Simulation summary

According to DD-RSH-CAM, Ru in an interstitial position (Ruᵢ) in sinoite (Si₂ON₂) (remark: a lower state may be missing; less sure for a partly filled d or f shell; a charge may not be stable; the host's gap may be too wide; this method missed its lab check) has a transition level above valence band (+1/0) of 5.08 eV, a transition level below conduction band (+1/0) of 3.02 eV, a transition level above valence band (0/-1) of 5.21 eV and a transition level below conduction band (0/-1) of 2.90 eV.
According to r2SCAN+rVV10, Sb_ad on free-standing ML h-BN (remark: such values missed their lab check) has a transition level above valence band (+1/0) of 0.12 eV, a transition level relative to the vacuum level (+1/0) of -5.92 eV, a transition level above valence band (0/-1) of 4.19 eV and a transition level relative to the vacuum level (0/-1) of -1.85 eV.
According to dielectric-dependent range-separated hybrid r2SCAN, substitutional Nb on the Mo site in freestanding 2H-MoSe₂ monolayer (remark: such values missed their lab check) has a transition level above valence band (0/-1) of 0.81 eV, a transition level below conduction band (0/-1) of 1.62 eV and a transition level relative to the vacuum level (0/-1) of -5.17 eV.
At the DFT-HSE06 level, a F–C defect pair (F_{O}–C_{Al}) in alpha-Al₂O₃ (in its lowest form at each charge) (remark: not checked against measurements) shows a transition level above valence band (+2/+1) of 4.37 eV, a pressure coefficient of the transition level's height above the valence band (+2/+1) of -19 meV/GPa and a pressure coefficient of the transition level's depth below the conduction band (+2/+1) of 71 meV/GPa.
According to HSEsol, F on O's site next to Li on Zn's site in InGaZnO4 (P2/m) (with its cations ordered, in its lowest form at each charge) (remark: one charge would lose its carrier to a band; not checked against measurements) has a transition level above valence band (+2/+1) of -0.06 eV, a pressure coefficient of the transition level's height above the valence band (+2/+1) of -27 meV/GPa and a pressure coefficient of the transition level's depth below the conduction band (+2/+1) of 49 meV/GPa.
At the r2SCAN with HSE06 band edges level, O-site As (As_{O}) in cubic CeO₂ (remark: r2SCAN misplaces the host's 4f levels; a lower state may be missing; the host's gap may be too narrow; this method missed its lab check) shows a transition level above valence band (+3/+1) of 2.58 eV and a transition level below conduction band (+3/+1) of 1.05 eV.
At the DFT-HSE06 level, Si-site Ru (Ru_{Si}) in 4H-SiC (in its lowest form at each charge) (remark: not checked against measurements) shows a transition level above valence band (+1/0) of 0.70 eV, a pressure coefficient of the transition level's height above the valence band (+1/0) of 5 meV/GPa and a pressure coefficient of the transition level's depth below the conduction band (+1/0) of -2 meV/GPa.
According to DFT-HSE06, P on O's site in α-quartz SiO2 (P3221) (net spin 0 μB at charge +3 and 1 μB at charge +2) (remark: it has rearranged away from the named sites; one charge is never the lowest (negative U); an unsure charge correction) has a transition level above valence band (+3/+2) of 1.27 eV and a transition level below conduction band (+3/+2) of 6.56 eV.
At the DFT-HSE06 level, Y on Mo's site in 2H-MoTe2 (P63/mmc) (remark: a charge may not be stable; not checked against measurements) shows a transition level above valence band (-2/-3) of 1.14 eV and a transition level below conduction band (-2/-3) of 0.07 eV.
According to DFT-r2SCAN, Hf-site Os (Os_{Hf}) in monoclinic HfO₂ (net spin 0 μB at charge -2 and 1 μB at charge -3) (remark: one charge is never the lowest (negative U); this method missed its lab check) has a transition level above valence band (-2/-3) of 4.13 eV and a transition level below conduction band (-2/-3) of 0.46 eV.
According to DFT-HSE06, a N–S defect pair (Nᵢ–S_{Si}) in diamond cubic Si (Fd3̄m) (net spin 0 μB at charge +1 and 1 μB at charge 0) (remark: depends on the cell's size) has a transition level above valence band (+1/0) of 1.11 eV and a transition level below conduction band (+1/0) of 0.03 eV.
At the DFT-HSE06 level, N-site As (As_{N}) in β-Si₃N₄ (P6₃/m) (in its lowest form at each charge) (remark: its two charges lie on unlike sites or axes; not checked against measurements) shows a transition level above valence band (+2/0) of 1.65 eV, a pressure coefficient of the transition level's height above the valence band (+2/0) of -8 meV/GPa and a pressure coefficient of the transition level's depth below the conduction band (+2/0) of 22 meV/GPa.
At the DFT-r2SCAN level, N on O's site in wurtzite ZnO (P63mc) (net spin 1 μB at charge 0 and 0 μB at charge -1) (remark: this level is far from its measurements; this method missed its lab check) shows a transition level above valence band (0/-1) of 0.66 eV and a transition level below conduction band (0/-1) of 0.60 eV. Experimentally, ZnO (P63mc) has a defect level above the valence band of 180 meV, or 0.18 eV (for N, acceptor, photoluminescence) and a defect level above the valence band of 1.46 eV (for N, deep acceptor, (0/-1) transition, N on O site, photoluminescence).
At the DD-RSH-CAM level, interstitial Zn in cubic Sc2O3 (Ia-3) (remark: a lower state may be missing; the host's gap may be too wide; this method missed its lab check) shows a transition level above valence band (+2/0) of 5.60 eV and a transition level below conduction band (+2/0) of 1.68 eV.
According to r2SCAN+rVV10, substitutional Cr on the Pt site in freestanding 1T-PtSe₂ monolayer (remark: such values missed their lab check) has a transition level above valence band (+1/0) of -0.20 eV, a transition level below conduction band (+1/0) of 1.77 eV, a transition level relative to the vacuum level (+1/0) of -6.15 eV, a transition level above valence band (0/-1) of 0.59 eV, a transition level below conduction band (0/-1) of 0.98 eV and a transition level relative to the vacuum level (0/-1) of -5.36 eV.
According to r2SCAN+rVV10 on r2SCAN geometries, interstitially incorporated Cu in amorphous Si₂N₂O (mean over cells' lowest sites) (remark: not checked against measurements; a learned potential made the glass; the guest binds to a flaw of the glass in some cells) has a transition level above valence band (+1/-1) of 1.95 eV.